First-principles data

NO-covered Si/Ti-terminated C54-TiSi2(131) (a < b < c setting), cell cross-section 1.11 nm^2 by rev-vdW-DF2 (remark: the surface itself rearranges; at best metastable in rev-vdW-DF2) -> work function at a coverage of 7.2 per nm² 6.36 eV, mean Bader partial charge summed over each adsorbate, at 7.2 adsorbates per square nanometer -1.78 e, work function at a coverage of 8.1 per nm² 6.43 eV, mean Bader partial charge summed over each adsorbate, at 8.1 adsorbates per square nanometer -1.76 e
(100) facet of δ-Ni2Si (b < a < c setting), Ni-terminated, with adsorbed NO, cell cross-section 1.05 nm^2 by rev-vdW-DF2 (remark: the surface itself rearranges) -> work function at a coverage of 11.5 per nm² 5.97 eV, mean Bader partial charge summed over each adsorbate, at 11.5 adsorbates per square nanometer -0.53 e, work function at a coverage of 13.4 per nm² 5.62 eV, mean Bader partial charge summed over each adsorbate, at 13.4 adsorbates per square nanometer -0.51 e
clean Mo(110), inhibitor layer of (diethylamino)trimethylsilane (bound by SiMe3(NEt2) → C4H10N* + SiC3H9*), A = 1.54 nm², θ = 0.7 molecules nm⁻² by r2SCAN+rVV10 -> workfunction 3.74 eV
an adlayer of atomic H on Ru(10-11), 0.93 nm² cell by rev-vdW-DF2 -> work function at a coverage of 9.7 per nm² 5.19 eV, mean Bader partial charge summed over each adsorbate, at 9.7 adsorbates per square nanometer -0.23 e, work function at a coverage of 11.9 per nm² 5.17 eV, mean Bader partial charge summed over each adsorbate, at 11.9 adsorbates per square nanometer -0.22 e, work function at a coverage of 15.1 per nm² 5.09 eV, mean Bader partial charge summed over each adsorbate, at 15.1 adsorbates per square nanometer -0.21 e
bare Si-Co-Si-terminated CoSi2(111) surface, full inhibitor layer of butanethiol (bound by BuSH → C4H9S* + H*), A = 1.10 nm², θ = 3.6 molecules nm⁻² by r2SCAN+rVV10 -> workfunction 3.21 eV
one Ir atom on a free-standing 1H-TaS2 sheet with an O impurity on one S site of the upper surface, binding site reached from above, in-plane periodic sheet, 48 atoms per cell excluding the adatom by rev-vdW-DF2 -> φ on the metal-atom side 5.83 eV
Ir (Fm-3m, #225), freestanding 1.16-nm-thick (100)-oriented thin film, number of atomic layers N = 6 by PBEsol on rescaled r2SCAN geometries (remark: this method missed its lab check on elements' work functions) -> Φ 5.72 eV
(111) facet of NiSi2, Si-terminated, with adsorbed Si atoms, cell cross-section 1.15 nm^2 by rev-vdW-DF2 -> work function at a coverage of 15.6 per nm² 4.77 eV, mean Bader partial charge summed over each adsorbate, at 15.6 adsorbates per square nanometer 0.04 e
pseudomorphic Re on monolayer WS2, 2 monolayers by r2SCAN+rVV10 -> electron work function 4.86 eV, min. distance, first deposited layer to substrate sulfur atoms 2.44 angstrom, Bader partial charge per atom in the first layer 0.20 e, absolute Hirshfeld spin moment per atom of the top layer 0.00 Bohr magnetons, surface d-band center vs. E_F, top layer -1.29 eV
pseudomorphic Rh on Os(0001), 3 monolayers by r2SCAN+rVV10 -> electron work function 5.15 eV, min. distance, first deposited layer to substrate osmium atoms 2.67 angstrom, Bader partial charge per atom in the first layer -0.04 e, absolute Hirshfeld spin moment per atom of the top layer 0.59 Bohr magnetons, surface d-band center vs. E_F, top layer -1.84 eV
OH-covered Al-terminated Al3Ta(110), cell cross-section 1.4 nm^2 by rev-vdW-DF2 (remark: the surface itself rearranges; at best metastable in rev-vdW-DF2) -> work function at a coverage of 20.1 per nm² 2.56 eV, mean Bader partial charge summed over each adsorbate, at 20.1 adsorbates per square nanometer -0.87 e
NTi (Fm-3m, #225), freestanding 2.96-nm-thick (100)-oriented thin film, number of atomic layers N = 14 by PBEsol on rescaled r2SCAN geometries (remark: this method missed its lab check on elements' work functions) -> Φ 2.97 eV
Cu (Fm-3m, #225), freestanding 3.1-nm-thick (111)-oriented thin film, slab of 15 atomic layers, ordered F adlayer (9 atoms/nm²) on the top surface by DFT-r2SCAN (remark: this method missed its lab check on elements' work functions) -> mean work function φ (upper and lower surfaces) 5.72 eV
Al(CH3)(ads) on Rh(211), cell cross-section 1.07 nm^2 by rev-vdW-DF2 (remark: at best metastable in rev-vdW-DF2; a forced packing, past saturation) -> work function at a coverage of 12.2 per nm² 4.31 eV, mean Bader partial charge summed over each adsorbate, at 12.2 adsorbates per square nanometer 1.21 e
titanium film strained to the in-plane lattice constant of bare TiC(100), 2 ML film by r2SCAN+rVV10 -> electron work function 4.03 eV, min. distance, first deposited layer to substrate carbon atoms 2.10 angstrom, absolute Hirshfeld spin moment per atom of the top layer 0.67 Bohr magnetons, surface d-band center vs. E_F, top layer 1.10 eV
Os (P6_3/mmc, #194), freestanding 2.38-nm-thick (0001)-oriented thin film, number of atomic layers N = 11 by RPBE on rescaled r2SCAN geometries (remark: this method missed its lab check on elements' work functions) -> Φ 5.13 eV
W (Im-3m, #229), freestanding [111]-oriented nanowire, 0.86 nm in diameter,, 10 atoms per unit cell by DFT-r2SCAN (remark: this method missed its lab check on elements' work functions) -> Φ 4.24 eV
Si-covered Pt(111) surface (atomic Si adlayer), cell cross-section 1.29 nm^2 by rev-vdW-DF2 -> work function at a coverage of 5.4 per nm² 5.01 eV, mean Bader partial charge summed over each adsorbate, at 5.4 adsorbates per square nanometer 1.08 e, work function at a coverage of 9.3 per nm² 5.13 eV, mean Bader partial charge summed over each adsorbate, at 9.3 adsorbates per square nanometer 0.82 e, work function at a coverage of 15.5 per nm² 4.60 eV, mean Bader partial charge summed over each adsorbate, at 15.5 adsorbates per square nanometer 0.42 e
pseudomorphic Ti on Zr(0001), 1 monolayer by r2SCAN+rVV10 (remark: the slab's magnetism may be an artefact) -> electron work function 3.84 eV, min. distance, first deposited layer to substrate zirconium atoms 2.93 angstrom, absolute Hirshfeld spin moment per atom of the top layer 1.34 Bohr magnetons, surface d-band center vs. E_F, top layer 1.01 eV
CHC adsorbed on Hf/N-terminated HfN(100), cell cross-section 1.03 nm^2 by rev-vdW-DF2 (remark: the surface itself rearranges; the program warned about an electronic state) -> work function at a coverage of 8.8 per nm² 3.56 eV, mean Bader partial charge summed over each adsorbate, at 8.8 adsorbates per square nanometer -0.65 e, work function at a coverage of 9.7 per nm² 3.29 eV, mean Bader partial charge summed over each adsorbate, at 9.7 adsorbates per square nanometer -0.67 e, work function at a coverage of 10.7 per nm² 3.62 eV, mean Bader partial charge summed over each adsorbate, at 10.7 adsorbates per square nanometer -0.65 e
Si2V (P6_222, #180), freestanding 0.63-nm-thick (0001)-oriented thin film, number of atomic layers N = 3 by PBEsol on rescaled r2SCAN geometries (remark: this method missed its lab check on elements' work functions) -> Φ 4.14 eV
one hafnium adatom on unsupported graphene with a 555–777 reconstructed divacancy, landing site, 70 atoms in the sheet supercell by r2SCAN+rVV10 -> φ on the metal-atom side 4.14 eV
Al3Sc (Pm-3m, #221), freestanding 0.72-nm-thick (110)-oriented thin film, 5 atomic layers, Al-terminated on both sides, ordered O adlayer of 4.2 atoms/nm² on the top surface by RPBE on rescaled r2SCAN geometries (remark: this method missed its lab check on elements' work functions) -> mean work function φ (upper and lower surfaces) 3.93 eV
an adlayer of atomic O on Sc/Si-terminated ScSi(010) (axes c < a < b), 1.16 nm² cell by rev-vdW-DF2 (remark: the surface itself rearranges; the program warned about an electronic state) -> work function at a coverage of 14.6 per nm² 4.59 eV, mean Bader partial charge summed over each adsorbate, at 14.6 adsorbates per square nanometer -1.45 e
pseudomorphic Cu overlayer on Ni(100), 1-monolayer film by r2SCAN+rVV10 -> electron work function 4.74 eV, min. distance, first deposited layer to substrate nickel atoms 2.47 angstrom, Bader partial charge per atom in the first layer -0.01 e, absolute Hirshfeld spin moment per atom of the top layer 0.02 Bohr magnetons, surface d-band center vs. E_F, top layer -2.42 eV
one Ta atom on free-standing pristine monolayer 1T-TiS2, where it lands, in a periodic sheet of 48 atoms by r2SCAN+rVV10 -> φ on the metal-atom side 5.15 eV
an adlayer of atomic O on Si-terminated MnP-type RhSi(011) (axes b < a < c), 1.58 nm² cell by rev-vdW-DF2 -> work function at a coverage of 0.6 per nm² 5.10 eV, mean Bader partial charge summed over each adsorbate, at 0.6 adsorbates per square nanometer -1.29 e
PF3 adsorbed on Al/Ru-terminated RuAl(110), cell cross-section 1.01 nm^2 by rev-vdW-DF2 -> work function at a coverage of 3.9 per nm² 5.86 eV, mean Bader partial charge summed over each adsorbate, at 3.9 adsorbates per square nanometer -0.09 e, work function at a coverage of 4.9 per nm² 5.92 eV, mean Bader partial charge summed over each adsorbate, at 4.9 adsorbates per square nanometer -0.10 e, work function at a coverage of 5.9 per nm² 5.98 eV, mean Bader partial charge summed over each adsorbate, at 5.9 adsorbates per square nanometer -0.11 e
pseudomorphic Os overlayer on Hf(0001), 2 ML film by r2SCAN+rVV10 (remark: the slab's magnetism may be an artefact) -> electron work function 5.00 eV, min. distance, first deposited layer to substrate hafnium atoms 2.76 angstrom, absolute Hirshfeld spin moment per atom of the top layer 0.01 Bohr magnetons, surface d-band center vs. E_F, top layer -1.32 eV
pseudomorphic V on monolayer h-BN, 1-monolayer film by r2SCAN+rVV10 -> electron work function 5.79 eV, min. distance, first deposited layer to substrate nitrogen atoms 2.09 angstrom, Bader partial charge per atom in the first layer 0.26 e, absolute Hirshfeld spin moment per atom of the top layer 0.00 Bohr magnetons, surface d-band center vs. E_F, top layer 0.76 eV
pseudomorphic W on Pt(100), 3 monolayers by r2SCAN+rVV10 -> electron work function 4.84 eV, min. distance, first deposited layer to substrate platinum atoms 2.71 angstrom, Bader partial charge per atom in the first layer 0.51 e, absolute Hirshfeld spin moment per atom of the top layer 0.00 Bohr magnetons, surface d-band center vs. E_F, top layer 0.02 eV
pseudomorphic Au on clean Ti-terminated TiN(111), 1-monolayer film by r2SCAN+rVV10 (remark: the slab's magnetism may be an artefact) -> electron work function 4.37 eV, min. distance, first deposited layer to substrate titanium atoms 2.76 angstrom, Bader partial charge per atom in the first layer -0.60 e, absolute Hirshfeld spin moment per atom of the top layer 0.00 Bohr magnetons, surface d-band center vs. E_F, top layer -4.33 eV